Relaxed structures from a DFT study of Zr(NEtMe)4 adsorbed on hydroxylated bixbyite Y2O3(111), with 3.1 bridging OH per nm²

They can include metastable forms and reference structures, such as a clean host or a free molecule. Learned potentials proposed many of the starting structures, and made any amorphous part.

A slab (C12H44N4O78Y48Zr), relaxed in r2SCAN+rVV10 with the first 49 atoms held:
187
Lattice="14.9658 0 0 -7.4829 12.9608 0 0 0 35" pbc="T T F"
H -1.825 3.313 5.002
H 5.525 9.718 5.001
H -3.696 12.884 5
H 0.259 6.599 5.153
H -1.896 9.438 5.152
H 1.629 9.884 5.155
O -1.912 3.443 5.949
O 5.454 9.578 5.948
O -3.539 12.895 5.947
O 0.044 6.606 6.089
O -1.782 9.615 6.089
O 1.737 9.692 6.09
O 3.625 6.319 6.573
O -3.821 6.657 6.573
O 0.195 12.936 6.573
O 10.947 0.073 6.771
O 9.253 3.142 6.771
O 2.075 3.438 6.77
O 5.58 3.372 6.772
O 7.615 6.438 6.772
O 9.425 9.44 6.77
Y -1.958 5.545 7.085
Y 3.656 8.487 7.086
Y -1.699 11.879 7.085
Y 3.739 2.058 7.239
Y 7.326 2.067 7.162
Y 11.31 2.204 7.24
Y 9.509 5.306 7.162
Y 5.612 5.577 7.162
Y 7.397 8.688 7.24
Y 1.765 5.472 7.426
Y -0.001 8.637 7.362
Y -3.624 8.691 7.426
Y 1.857 11.748 7.427
Y 0.221 2.395 7.503
Y -5.519 11.567 7.505
Y 5.295 11.95 7.504
O 1.839 0.818 7.775
O 13.335 1.179 7.775
O 7.274 10.954 7.776
O 5.481 0.798 8.087
O 11.531 4.343 8.086
O -0.264 4.528 8.118
O 5.435 7.81 8.087
O 3.69 10.464 8.118
O -3.429 10.92 8.118
O -1.657 7.545 8.301
O 1.773 7.75 8.301
O -0.12 10.617 8.302
O 7.556 2.324 9.311
O 5.685 5.243 9.327
O 9.162 5.405 9.318
O 11.025 1.924 9.471
O 3.64 2.463 9.5
O 7.783 8.568 9.489
O -4.045 8.594 9.643
O 1.982 12.152 9.633
O 0.226 2.149 9.723
O 2.063 5.157 9.66
O -5.735 11.681 9.723
O 5.507 12.087 9.726
Y 2.1 0.947 10.098
Y 13.094 1.345 10.106
Y 7.256 10.665 10.094
Y 5.606 1.367 10.197
Y 10.988 4.189 10.185
Y 5.833 7.414 10.209
Y 0.006 4.326 10.309
Y -3.741 10.779 10.307
Y 3.729 10.811 10.306
Y 7.47 4.319 10.39
Y 9.122 1.215 10.476
Y 1.897 7.297 10.547
Y 9.341 7.289 10.51
Y -2.087 7.681 10.528
Y 0.213 10.939 10.526
Y 3.983 4.462 10.57
O -0.199 6.488 10.907
O 1.969 9.53 10.901
O -1.755 9.899 10.902
O 4.024 0.007 10.978
O 12.925 3.472 11.006
O 5.488 9.475 10.969
O 7.178 0.066 11.182
O 11.332 6.193 11.177
O 3.95 6.703 11.251
O 5.781 3.248 11.444
O 9.275 3.367 11.367
O 7.357 6.315 11.463
O 13.187 0.866 12.348
O 1.624 1.108 12.326
O 7.635 10.995 12.329
O 0.289 4.084 12.489
O -4.057 10.636 12.505
O 3.779 11.165 12.498
O 9.538 0.817 12.578
O 9.491 7.829 12.623
O 3.494 4.355 12.734
O -1.811 7.793 12.843
O 0.18 10.652 12.838
O 1.64 7.495 12.883
Y 2.174 9.705 13.129
Y -1.982 9.997 13.148
Y -1.752 3.146 13.204
Y -0.184 6.216 13.152
Y 5.634 9.887 13.151
Y -3.877 12.864 13.166
Y 0.002 0.001 13.281
Y -3.691 6.569 13.399
Y 0.072 12.896 13.405
Y 9.377 3.023 13.512
Y 11.325 0.142 13.569
Y 1.939 3.076 13.551
Y 3.565 6.498 13.562
Y 7.739 6.587 13.629
Y 9.181 9.739 13.564
Y 5.436 3.284 13.663
O 9.475 5.229 13.797
O 4.013 8.619 13.769
O 7.361 2.174 13.91
O -2.036 5.181 13.874
O -1.961 12.136 13.868
O 3.802 1.904 13.977
O 7.262 8.699 14.046
O 11.368 2.303 14.099
O 5.768 5.514 14.294
O -0.025 2.032 14.562
O 1.624 5.255 14.628
O 5.746 11.898 14.553
O -5.702 11.974 14.554
O -3.837 8.772 14.671
O 2.035 11.929 14.676
H -0.26 2.056 15.494
H 5.853 11.675 15.481
H -5.553 12.173 15.482
H 1.489 5.423 15.563
H -3.679 8.784 15.619
H 1.963 11.791 15.624
H 8.026 3.736 15.721
H 5.627 8.166 15.916
H 4.077 8.899 16.024
H 3.279 2.568 16.057
H 3.289 4.333 16.089
H 9.774 5.625 16.093
H 9.142 7.94 16.228
H 5.192 1.333 16.253
N 5.187 3.422 16.289
H 6.769 2.066 16.388
N 7.805 6.309 16.382
N 4.102 6.837 16.431
H 7.459 8.402 16.444
C 3.746 3.442 16.536
Zr 5.784 5.498 16.471
C 4.719 8.17 16.535
H 9.443 3.329 16.704
C 8.552 3.962 16.658
C 8.916 5.427 16.75
H 2.102 7.482 16.66
C 8.201 7.667 16.742
C 5.744 2.145 16.752
C 2.842 6.822 17.148
H 2.418 5.816 17.191
H 7.891 3.663 17.475
H 3.472 3.424 17.599
H 9.25 5.644 17.777
H 8.401 7.773 17.819
C 5.045 8.675 17.943
H 5.622 9.601 17.868
H 2.93 7.156 18.189
C 5.713 1.928 18.262
H 6.194 0.979 18.511
H 5.632 7.95 18.508
H 4.144 8.906 18.514
N 5.949 5.472 18.608
H 4.693 1.888 18.651
H 3.894 5.007 18.718
H 6.236 2.732 18.782
H 7.808 6.333 18.946
C 4.757 5.155 19.369
C 7.008 5.865 19.515
H 8.089 3.988 19.713
H 4.849 4.241 19.976
H 4.496 5.975 20.061
H 6.631 6.638 20.212
C 7.613 4.735 20.352
H 6.861 4.229 20.96
H 8.374 5.131 21.03

A slab (C12H44N4O78Y48Zr), relaxed in r2SCAN+rVV10 with the first 49 atoms held:
187
Lattice="14.9658 0 0 -7.4829 12.9608 0 0 0 35" pbc="T T F"
H -1.825 3.313 5.002
H 5.525 9.718 5.001
H -3.696 12.884 5
H 0.259 6.599 5.153
H -1.896 9.438 5.152
H 1.629 9.884 5.155
O -1.912 3.443 5.949
O 5.454 9.578 5.948
O -3.539 12.895 5.947
O 0.044 6.606 6.089
O -1.782 9.615 6.089
O 1.737 9.692 6.09
O 3.625 6.319 6.573
O -3.821 6.657 6.573
O 0.195 12.936 6.573
O 10.947 0.073 6.771
O 9.253 3.142 6.771
O 2.075 3.438 6.77
O 5.58 3.372 6.772
O 7.615 6.438 6.772
O 9.425 9.44 6.77
Y -1.958 5.545 7.085
Y 3.656 8.487 7.086
Y -1.699 11.879 7.085
Y 3.739 2.058 7.239
Y 7.326 2.067 7.162
Y 11.31 2.204 7.24
Y 9.509 5.306 7.162
Y 5.612 5.577 7.162
Y 7.397 8.688 7.24
Y 1.765 5.472 7.426
Y -0.001 8.637 7.362
Y -3.624 8.691 7.426
Y 1.857 11.748 7.427
Y 0.221 2.395 7.503
Y -5.519 11.567 7.505
Y 5.295 11.95 7.504
O 1.839 0.818 7.775
O 13.335 1.179 7.775
O 7.274 10.954 7.776
O 5.481 0.798 8.087
O 11.531 4.343 8.086
O -0.264 4.528 8.118
O 5.435 7.81 8.087
O 3.69 10.464 8.118
O -3.429 10.92 8.118
O -1.657 7.545 8.301
O 1.773 7.75 8.301
O -0.12 10.617 8.302
O 7.563 2.317 9.304
O 5.691 5.242 9.314
O 9.177 5.395 9.303
O 11.025 1.927 9.473
O 3.638 2.453 9.489
O 7.783 8.586 9.478
O -4.027 8.606 9.641
O 1.987 12.146 9.642
O 0.231 2.153 9.727
O 2.065 5.165 9.653
O -5.744 11.68 9.736
O 5.494 12.074 9.737
Y 2.097 0.945 10.108
Y 13.096 1.345 10.105
Y 7.246 10.663 10.103
Y 5.607 1.341 10.187
Y 10.993 4.189 10.186
Y 5.844 7.413 10.193
Y 0.008 4.334 10.315
Y -3.743 10.786 10.321
Y 3.71 10.79 10.327
Y 7.482 4.314 10.352
Y 9.126 1.216 10.472
Y 3.978 4.457 10.526
Y 9.36 7.295 10.475
Y -2.081 7.684 10.541
Y 0.213 10.934 10.533
Y 1.919 7.3 10.567
O -0.19 6.499 10.926
O 1.944 9.526 10.926
O -1.759 9.907 10.918
O 4.019 0.015 11.003
O 12.931 3.474 10.995
O 5.479 9.452 11.023
O 7.181 0.062 11.18
O 11.332 6.191 11.183
O 3.99 6.712 11.255
O 5.78 3.224 11.395
O 9.268 3.397 11.385
O 7.417 6.332 11.362
O 13.188 0.867 12.33
O 1.625 1.085 12.341
O 7.592 10.953 12.356
O 0.275 4.096 12.497
O -4.067 10.643 12.525
O 3.744 11.08 12.541
O 9.537 0.841 12.556
O 3.435 4.308 12.649
O 9.487 7.83 12.583
O 1.737 7.46 12.861
O -1.817 7.802 12.858
O 0.169 10.649 12.864
Y -1.753 3.153 13.199
Y -0.165 6.225 13.165
Y 2.1 9.696 13.21
Y 5.637 9.897 13.193
Y -1.99 10.008 13.16
Y -3.879 12.889 13.211
Y 7.461 12.943 13.3
Y -3.708 6.572 13.418
Y 0.079 12.919 13.416
Y 11.322 0.145 13.55
Y 9.366 3.04 13.534
Y 5.46 3.301 13.543
Y 7.684 6.545 13.499
Y 1.924 3.045 13.55
Y 3.658 6.356 13.56
Y 9.174 9.713 13.565
O 5.765 5.466 13.834
O 7.355 2.19 13.929
O -2.035 5.195 13.863
O 9.425 5.253 13.916
O -1.958 12.147 13.869
O 3.799 1.949 14.069
O 11.364 2.31 14.075
O 7.241 8.641 14.069
O 3.959 8.714 14.259
O 5.734 11.903 14.482
O -5.694 11.96 14.543
O -0.051 2.018 14.556
O 1.685 5.175 14.628
O 2.006 12.09 14.627
O -3.909 8.722 14.696
H 0.018 8.324 14.977
H 1.489 7.375 15.246
H 5.592 11.39 15.315
H -0.294 2.025 15.486
H 1.894 11.659 15.475
H -5.607 12.131 15.485
H 1.655 5.257 15.584
H -3.737 8.738 15.641
C 0.831 8.112 15.708
H 5.89 7.677 15.766
H 3.649 3.927 15.909
N 1.548 9.318 16.088
H -0.121 10.617 16.066
H 6.091 6.002 16.175
N 4.066 6.678 16.188
H 7.045 9.409 16.34
C 5.497 6.887 16.425
Zr 3.652 8.808 16.376
H 7.406 11.923 16.513
H 0.328 7.632 16.566
N 5.195 10.268 16.724
C 0.572 10.159 16.797
H 5.083 4.177 16.913
C 3.995 4.274 16.886
H 3.544 11.511 17.038
C 6.583 10.005 17.133
H 5.06 12.371 17.096
C 3.561 5.711 17.16
H 2.464 5.767 17.188
H 1.561 12.087 17.218
H -0.056 9.498 17.415
C 7.433 11.251 17.375
C 4.58 11.421 17.373
H 5.705 7.156 17.476
H 8.47 10.951 17.548
H 3.589 3.595 17.639
C 1.111 11.234 17.729
H 6.627 9.395 18.049
H 3.884 5.993 18.172
H 1.423 7.836 18.2
H 0.279 11.634 18.312
H 7.104 11.811 18.251
H 1.845 10.811 18.416
N 3.357 8.613 18.496
H 4.56 11.368 18.469
C 2.122 8.052 19.008
H 5.074 9.531 19.227
H 2.26 7.112 19.561
C 4.236 8.944 19.602
H 5.409 7.117 19.734
H 1.618 8.752 19.698
H 3.699 9.595 20.318
C 4.807 7.757 20.383
H 4.025 7.143 20.83
H 5.448 8.113 21.193

A slab (C12H44N4O78Y48Zr), relaxed in r2SCAN+rVV10 with the first 49 atoms held:
187
Lattice="14.9658 0 0 -7.4829 12.9608 0 0 0 35" pbc="T T F"
H -1.825 3.313 5.002
H 5.525 9.718 5.001
H -3.696 12.884 5
H 0.259 6.599 5.153
H -1.896 9.438 5.152
H 1.629 9.884 5.155
O -1.912 3.443 5.949
O 5.454 9.578 5.948
O -3.539 12.895 5.947
O 0.044 6.606 6.089
O -1.782 9.615 6.089
O 1.737 9.692 6.09
O 3.625 6.319 6.573
O -3.821 6.657 6.573
O 0.195 12.936 6.573
O 10.947 0.073 6.771
O 9.253 3.142 6.771
O 2.075 3.438 6.77
O 5.58 3.372 6.772
O 7.615 6.438 6.772
O 9.425 9.44 6.77
Y -1.958 5.545 7.085
Y 3.656 8.487 7.086
Y -1.699 11.879 7.085
Y 3.739 2.058 7.239
Y 7.326 2.067 7.162
Y 11.31 2.204 7.24
Y 9.509 5.306 7.162
Y 5.612 5.577 7.162
Y 7.397 8.688 7.24
Y 1.765 5.472 7.426
Y -0.001 8.637 7.362
Y -3.624 8.691 7.426
Y 1.857 11.748 7.427
Y 0.221 2.395 7.503
Y -5.519 11.567 7.505
Y 5.295 11.95 7.504
O 1.839 0.818 7.775
O 13.335 1.179 7.775
O 7.274 10.954 7.776
O 5.481 0.798 8.087
O 11.531 4.343 8.086
O -0.264 4.528 8.118
O 5.435 7.81 8.087
O 3.69 10.464 8.118
O -3.429 10.92 8.118
O -1.657 7.545 8.301
O 1.773 7.75 8.301
O -0.12 10.617 8.302
O 7.581 2.298 9.327
O 5.7 5.226 9.319
O 9.172 5.376 9.311
O 11.008 1.917 9.501
O 3.65 2.453 9.488
O 7.782 8.58 9.472
O 2.061 5.157 9.643
O -4.038 8.597 9.633
O 0.23 2.151 9.722
O -5.744 11.683 9.726
O 5.505 12.077 9.724
O 1.984 12.163 9.661
Y 2.097 0.95 10.091
Y 13.091 1.341 10.096
Y 7.249 10.662 10.106
Y 5.629 1.334 10.211
Y 10.976 4.166 10.194
Y 5.839 7.415 10.186
Y 0.017 4.329 10.306
Y -3.75 10.782 10.305
Y 3.728 10.798 10.309
Y 7.484 4.302 10.386
Y 3.98 4.437 10.512
Y 1.87 7.31 10.528
Y 9.348 7.287 10.475
Y -2.103 7.673 10.526
Y 9.102 1.207 10.577
Y 0.21 10.953 10.55
O -0.218 6.49 10.901
O 1.961 9.539 10.909
O -1.762 9.898 10.901
O 4.007 0.014 10.967
O 12.947 3.48 10.973
O 5.492 9.451 11.005
O 7.185 0.06 11.239
O 11.314 6.178 11.185
O 3.932 6.709 11.177
O 9.259 3.382 11.446
O 7.408 6.341 11.368
O 5.818 3.205 11.47
O 13.191 0.848 12.322
O 1.625 1.118 12.33
O 7.616 10.982 12.347
O 0.3 4.131 12.505
O -4.087 10.651 12.497
O 3.799 11.165 12.489
O 3.44 4.291 12.626
O 9.482 7.843 12.579
O 9.445 0.835 12.741
O 1.634 7.488 12.844
O -1.841 7.789 12.838
O 0.165 10.621 12.892
Y -0.192 6.246 13.146
Y -2.015 9.994 13.125
Y -3.909 12.897 13.148
Y -1.716 3.171 13.158
Y 2.19 9.686 13.157
Y 5.629 9.866 13.203
Y 7.476 12.958 13.277
Y 3.631 6.471 13.398
Y -3.726 6.578 13.409
Y 11.331 0.136 13.548
Y 7.653 6.603 13.509
Y 1.937 3.079 13.571
Y 9.411 3.078 13.648
Y 5.394 3.398 13.637
Y 9.173 9.731 13.569
Y 0.083 12.773 13.603
O -2.001 12.137 13.746
O 5.686 5.583 13.795
O -2.053 5.193 13.87
O 9.392 5.293 13.94
O 4.013 8.596 13.87
O 11.415 2.35 13.953
O 3.793 1.941 14.084
O 7.281 8.684 14.095
O 7.345 2.237 14.286
O -5.707 11.982 14.547
O -0.044 2.032 14.552
O 2.137 11.697 14.636
O 5.735 11.922 14.561
O 1.8 5.243 14.675
O -3.872 8.757 14.675
H -0.295 2.059 15.479
H 5.827 11.703 15.492
H -5.569 12.187 15.475
H 5.189 0.697 15.599
H 1.703 5.373 15.623
H -3.723 8.769 15.624
H 2.027 11.529 15.575
H 9.553 0.711 15.87
H 11.118 1.524 15.968
H 5.973 5.687 15.961
H -2.463 11.181 15.961
H 11.217 3.928 16.131
N 7.098 0.094 16.229
N 9.471 2.78 16.345
H 3.77 4.371 16.289
H 7.447 4.844 16.339
C 10.119 1.469 16.423
Zr 7.39 2.266 16.436
N 5.752 3.634 16.35
H 9.395 5.603 16.393
C 5.648 0.221 16.472
H 3.928 2.625 16.511
C 6.384 4.926 16.638
C 4.369 3.585 16.784
C -2.594 11.895 16.775
C 10.418 3.77 16.873
H -3.662 12.117 16.864
H 0.008 11.128 17.054
C 0.218 12.192 17.241
H 5.46 0.882 17.342
C 9.815 5.101 17.267
H 1.303 12.312 17.259
H 10.243 1.108 17.456
H 10.596 5.742 17.682
H -2.277 11.443 17.715
H 10.914 3.34 17.759
H 4.245 3.735 17.866
H 9.042 4.976 18.027
C 6.325 5.426 18.075
H 6.889 6.358 18.157
H -0.128 12.423 18.258
H 5.299 5.641 18.382
N 7.413 2.184 18.599
H 5.341 2.145 18.81
H 9.498 2.221 18.824
H 6.752 4.695 18.76
C 6.228 1.936 19.413
C 8.601 2.075 19.419
H 6.166 0.862 19.683
H 8.682 1.091 19.918
H 8.634 2.83 20.218
H 6.196 3.802 20.55
C 6.1 2.728 20.717
H 5.118 2.542 21.156
H 6.847 2.433 21.454

A slab (C12H44N4O78Y48Zr), relaxed in r2SCAN+rVV10 with the first 49 atoms held:
187
Lattice="14.9658 0 0 -7.4829 12.9608 0 0 0 35" pbc="T T F"
H -1.825 3.313 5.002
H 5.525 9.718 5.001
H -3.696 12.884 5
H 0.259 6.599 5.153
H -1.896 9.438 5.152
H 1.629 9.884 5.155
O -1.912 3.443 5.949
O 5.454 9.578 5.948
O -3.539 12.895 5.947
O 0.044 6.606 6.089
O -1.782 9.615 6.089
O 1.737 9.692 6.09
O 3.625 6.319 6.573
O -3.821 6.657 6.573
O 0.195 12.936 6.573
O 10.947 0.073 6.771
O 9.253 3.142 6.771
O 2.075 3.438 6.77
O 5.58 3.372 6.772
O 7.615 6.438 6.772
O 9.425 9.44 6.77
Y -1.958 5.545 7.085
Y 3.656 8.487 7.086
Y -1.699 11.879 7.085
Y 3.739 2.058 7.239
Y 7.326 2.067 7.162
Y 11.31 2.204 7.24
Y 9.509 5.306 7.162
Y 5.612 5.577 7.162
Y 7.397 8.688 7.24
Y 1.765 5.472 7.426
Y -0.001 8.637 7.362
Y -3.624 8.691 7.426
Y 1.857 11.748 7.427
Y 0.221 2.395 7.503
Y -5.519 11.567 7.505
Y 5.295 11.95 7.504
O 1.839 0.818 7.775
O 13.335 1.179 7.775
O 7.274 10.954 7.776
O 5.481 0.798 8.087
O 11.531 4.343 8.086
O -0.264 4.528 8.118
O 5.435 7.81 8.087
O 3.69 10.464 8.118
O -3.429 10.92 8.118
O -1.657 7.545 8.301
O 1.773 7.75 8.301
O -0.12 10.617 8.302
O 7.58 2.298 9.328
O 5.699 5.226 9.319
O 9.172 5.375 9.311
O 11.007 1.917 9.502
O 3.65 2.453 9.49
O 7.783 8.581 9.471
O 2.06 5.157 9.642
O -4.036 8.597 9.633
O 0.231 2.149 9.722
O -5.742 11.683 9.727
O 5.505 12.077 9.723
O 1.98 12.166 9.661
Y 2.098 0.948 10.094
Y 13.092 1.34 10.096
Y 7.251 10.662 10.106
Y 5.625 1.339 10.21
Y 10.975 4.166 10.196
Y 5.842 7.416 10.185
Y 0.015 4.328 10.305
Y -3.748 10.781 10.308
Y 3.728 10.798 10.307
Y 7.487 4.304 10.387
Y 3.978 4.441 10.512
Y 1.866 7.311 10.526
Y 9.351 7.287 10.475
Y -2.1 7.67 10.528
Y 9.102 1.211 10.577
Y 0.208 10.954 10.551
O -0.217 6.486 10.901
O 1.958 9.542 10.903
O -1.76 9.895 10.903
O 4.012 0.013 10.973
O 12.945 3.477 10.974
O 5.494 9.452 11.004
O 11.315 6.177 11.185
O 3.931 6.714 11.174
O 7.177 0.067 11.252
O 7.412 6.342 11.366
O 5.816 3.21 11.469
O 9.257 3.382 11.451
O 13.194 0.847 12.323
O 1.628 1.114 12.333
O 7.619 10.982 12.348
O 0.299 4.119 12.499
O -4.082 10.648 12.499
O 3.803 11.165 12.482
O 3.437 4.301 12.627
O 9.485 7.843 12.578
O 9.441 0.838 12.74
O 1.634 7.492 12.837
O -1.837 7.783 12.841
O 0.164 10.629 12.884
Y 2.187 9.691 13.149
Y -2.013 9.985 13.132
Y -1.719 3.164 13.16
Y -0.186 6.236 13.152
Y 5.63 9.867 13.202
Y -3.898 12.895 13.157
Y 7.479 12.956 13.281
Y 3.63 6.481 13.391
Y -3.723 6.573 13.409
Y 11.329 0.135 13.543
Y 7.66 6.605 13.508
Y 1.937 3.077 13.564
Y 5.401 3.41 13.629
Y 9.177 9.731 13.569
Y 0.065 12.791 13.587
Y 9.402 3.072 13.662
O 5.69 5.596 13.783
O -2 12.115 13.78
O -2.053 5.186 13.869
O 9.395 5.29 13.945
O 4.01 8.602 13.871
O 11.413 2.342 13.964
O 3.805 1.943 14.067
O 7.284 8.686 14.095
O 7.333 2.238 14.294
O -0.039 2.03 14.553
O 2.134 11.698 14.614
O 5.733 11.92 14.56
O -5.698 11.982 14.553
O 1.736 5.257 14.656
O -3.873 8.75 14.677
H -0.291 2.062 15.48
H 5.826 11.703 15.491
H -5.564 12.189 15.481
H 1.663 5.381 15.607
H -3.721 8.751 15.626
H 2.067 11.502 15.551
H 3.949 4.535 15.668
H 9.439 0.669 15.86
H 5.107 1.009 15.878
H 6.213 5.722 15.909
H 11.035 1.418 15.954
H -2.418 12.247 16.046
H 11.223 3.82 16.084
N 6.996 0.14 16.295
N 9.441 2.739 16.34
N 5.783 3.717 16.344
C 10.036 1.402 16.412
H 3.846 2.921 16.39
H 7.583 4.77 16.414
H 9.488 5.574 16.407
C 5.543 0.182 16.462
Zr 7.34 2.271 16.471
C 4.355 3.883 16.467
H -0.123 11.04 16.497
C 6.516 4.953 16.634
C 10.441 3.691 16.847
C 0.084 11.984 17.041
H 1.171 12.103 17.057
C 9.908 5.045 17.265
H 10.154 1.03 17.443
H 4.051 4.359 17.407
H 5.243 0.289 17.511
H 10.947 3.238 17.716
H 10.731 5.645 17.661
H 9.152 4.952 18.047
C 6.411 5.511 18.051
H 7.031 6.407 18.129
H 5.388 5.809 18.29
H 4.579 1.896 18.463
C -0.362 11.805 18.491
H -1.411 11.52 18.571
N 7.362 2.3 18.652
H 9.478 2.315 18.696
H 6.751 4.782 18.787
H 0.23 11.014 18.957
H -0.211 12.729 19.047
H 4.757 3.541 19.063
C 4.908 2.495 19.312
C 8.628 2.224 19.362
C 6.35 2.228 19.697
H 8.738 1.279 19.926
H 8.714 3.031 20.109
H 6.404 1.241 20.196
H 4.261 2.256 20.159
H 6.611 2.946 20.497

The free adsorbate (C12H32N4Zr), relaxed in r2SCAN+rVV10:
49
C12H32N4Zr
Zr -0.026 0.203 -0.189
C -1.081 -3.632 0.624
C -0.015 -2.882 -0.172
N -0.497 -1.691 -0.845
C -1.347 -1.969 -1.983
H -1.519 -2.971 1.376
H -1.882 -3.993 -0.021
H -0.649 -4.496 1.133
H 0.441 -3.566 -0.908
H 0.793 -2.594 0.512
H -1.632 -1.036 -2.478
H -0.827 -2.593 -2.727
H -2.276 -2.489 -1.713
C 1.09 -1.539 3.417
C 1.338 -0.36 2.479
N 0.139 0.195 1.877
C -0.737 0.842 2.829
H 0.549 -2.334 2.9
H 0.501 -1.24 4.284
H 2.035 -1.945 3.784
H 1.884 0.426 3.03
H 2.013 -0.682 1.673
H -1.189 0.141 3.543
H -1.554 1.347 2.309
H -0.201 1.604 3.419
C 2.507 -1.078 -2.42
C 2.832 0.283 -1.835
N 1.78 0.788 -0.984
C 2.108 2.089 -0.429
H 1.588 -1.04 -3.007
H 2.363 -1.82 -1.631
H 3.317 -1.418 -3.067
H 3.778 0.223 -1.268
H 3.023 0.996 -2.654
H 1.305 2.449 0.232
H 2.239 2.852 -1.211
H 3.028 2.066 0.174
C -1.789 4.005 -0.715
C -1.44 2.763 -1.532
N -1.477 1.529 -0.775
C -2.806 1.108 -0.376
H -1.705 4.905 -1.329
H -1.111 4.104 0.135
H -2.809 3.961 -0.332
H -0.433 2.877 -1.945
H -2.125 2.694 -2.393
H -3.478 1.002 -1.241
H -3.284 1.792 0.337
H -2.762 0.125 0.114
